Calculations on a Te–vacancy defect pair (Te_As–V_Ga) in AsGa (μ_tot(q = -1) = 1 μB, μ_tot(q = -2) = 0 μB) with r2SCAN meta-GGA (remark: depends on the cell's size; such values missed their lab check) yield a relaxation energy (charge -1, from the geometry of charge -2) of 0.08 eV, a Huang Rhys factor (charge -1, from the geometry of charge -2) of 5.6, an effective phonon energy (charge -1, along the -1/-2 configuration coordinate) of 12 meV, a relaxation energy (charge -2, from the geometry of charge -1) of 0.10 eV, a Huang Rhys factor (charge -2, from the geometry of charge -1) of 6.8 and an effective phonon energy (charge -2, along the -1/-2 configuration coordinate) of 14 meV.

With HISS, we obtain for As on Ge's site next to Bi on Ge's site in diamond-cubic Ge [Fd-3m] (net spin 1 μB at charge +1 and 0 μB at charge 0) (remark: one charge is never the lowest (negative U); it has rearranged away from the named sites; from an extrapolated curve; such values missed their lab check) a relaxation energy (charge 0, from the geometry of charge +1) of 0.58 eV.

Calculations on N on the B site in cubic BN [#216] (μ_tot(q = 0) = 0 μB, μ_tot(q = -1) = 1 μB) with r2SCAN meta-GGA (remark: a lower electronic state was found; such values missed their lab check) yield a relaxation energy (charge 0, from the geometry of charge -1) of 1.74 eV, a Huang Rhys factor (charge 0, from the geometry of charge -1) of 18, an effective phonon energy (charge 0, along the 0/-1 configuration coordinate) of 91 meV, an effective phonon energy (charge -1, along the 0/-1 configuration coordinate) of 76 meV and an emission width at 0 K (hole capture at charge -1) of 0.55 eV.

Calculations on a vacancy–H defect pair (V_O–Hᵢ) in α-quartz O₂Si [#154] (spin state with total moment 1 μB for defect charge 0 and 0 μB for defect charge -1, metastable form of the defect at charge 0) with r2SCAN meta-GGA (remark: one charge is never the lowest (negative U); such values missed their lab check) yield a relaxation energy (charge 0, from the geometry of charge -1) of 2.09 eV and a relaxation energy (charge -1, from the geometry of charge 0) of 2.59 eV.

Calculations on P on O's site in beta-Ga2O3 [C2/m] (on the O site with 3 Ga neighbours at a mean 1.91 Å, net spin 0 μB at charge +1 and 1 μB at charge 0, in a metastable form at charge +1) with DD-r²SCAN (remark: a lower electronic state was found; one charge is never the lowest (negative U); such values missed their lab check) yield a relaxation energy (charge +1, from the geometry of charge 0) of 2.41 eV.

With r2SCAN meta-GGA, we obtain for a vacancy–F defect pair (V_Si–Fᵢ) in 4H-CSi [#186] (at the h site of Si, total magnetic moment 1 μ_B for q = 0 and 2 μ_B for q = -1) (remark: the spin is unsure; may be a broken-symmetry spin state; such values missed their lab check) a relaxation energy (charge 0, from the geometry of charge -1) of 0.24 eV, a Huang Rhys factor (charge 0, from the geometry of charge -1) of 3.4, an effective phonon energy (charge 0, along the 0/-1 configuration coordinate) of 57 meV, a relaxation energy (charge -1, from the geometry of charge 0) of 0.23 eV, a Huang Rhys factor (charge -1, from the geometry of charge 0) of 3.3 and an effective phonon energy (charge -1, along the 0/-1 configuration coordinate) of 56 meV.

Calculations on a Zn dopant on a Ti site in anatase (O₂Ti) (μ_tot(q = +1) = 1 μB, μ_tot(q = 0) = 0 μB) with DD-r²SCAN (remark: the same atoms are lower as another defect; from an extrapolated curve; such values missed their lab check) yield a relaxation energy (charge +1, from the geometry of charge 0) of 1.32 eV and a Huang Rhys factor (charge +1, from the geometry of charge 0) of 31.

Calculations on interstitial H in CaF2 [Fm-3m] (net spin 0 μB at charge +1 and 1 μB at charge 0) with DD-r²SCAN (remark: one charge is never the lowest (negative U); such values missed their lab check) yield a relaxation energy (charge +1, from the geometry of charge 0) of 6.72 eV.

Calculations on a N–N defect pair (N_O–N_O) in monoclinic HfO₂ (on O bonded to 3 Hf at 2.08 Å on average and O bonded to 3 Hf at 2.08 Å on average, magnetization 1 μB per cell at charge +3 and 2 μB per cell at charge +2, not the lowest-energy form at charge +2) with HISS (remark: it has rearranged away from the named sites; such values missed their lab check) yield a relaxation energy (charge +3, from the geometry of charge +2) of 1.64 eV, a Huang Rhys factor (charge +3, from the geometry of charge +2) of 45, an effective phonon energy (charge +3, along the +3/+2 configuration coordinate) of 33 meV, a relaxation energy (charge +2, from the geometry of charge +3) of 1.55 eV, a Huang Rhys factor (charge +2, from the geometry of charge +3) of 36 and an effective phonon energy (charge +2, along the +3/+2 configuration coordinate) of 39 meV.

Calculations on a vacancy on the P sublattice in GaP (μ_tot(q = -2) = 1 μB, μ_tot(q = -3) = 0 μB) with DD-r²SCAN (remark: one charge is never the lowest (negative U); the same atoms are lower as another defect; such values missed their lab check) yield a relaxation energy (charge -2, from the geometry of charge -3) of 0.45 eV, a Huang Rhys factor (charge -2, from the geometry of charge -3) of 43, an effective phonon energy (charge -2, along the -2/-3 configuration coordinate) of 10 meV, a relaxation energy (charge -3, from the geometry of charge -2) of 0.44 eV, a Huang Rhys factor (charge -3, from the geometry of charge -2) of 29 and an effective phonon energy (charge -3, along the -2/-3 configuration coordinate) of 14 meV.

With DD-r²SCAN, we obtain for C on O's site in rutile SnO2 [P42/mnm] (net spin 0 μB at charge 0 and 1 μB at charge -1) (remark: one charge is never the lowest (negative U); a lower electronic state was found; such values missed their lab check) a relaxation energy (charge 0, from the geometry of charge -1) of 0.86 eV, a Huang Rhys factor (charge 0, from the geometry of charge -1) of 20, an effective phonon energy (charge 0, along the 0/-1 configuration coordinate) of 35 meV, a relaxation energy (charge -1, from the geometry of charge 0) of 0.87 eV, a Huang Rhys factor (charge -1, from the geometry of charge 0) of 20 and an effective phonon energy (charge -1, along the 0/-1 configuration coordinate) of 36 meV.

Calculations on a Co dopant on an Al site in AlN (μ_tot(q = +1) = 5 μB, μ_tot(q = 0) = 4 μB) with HISS (remark: such values missed their lab check) yield a relaxation energy (charge +1, from the geometry of charge 0) of 0.54 eV, a Huang Rhys factor (charge +1, from the geometry of charge 0) of 6.2, an effective phonon energy (charge +1, along the +1/0 configuration coordinate) of 77 meV, a relaxation energy (charge 0, from the geometry of charge +1) of 0.58 eV, a Huang Rhys factor (charge 0, from the geometry of charge +1) of 6.4 and an effective phonon energy (charge 0, along the +1/0 configuration coordinate) of 80 meV.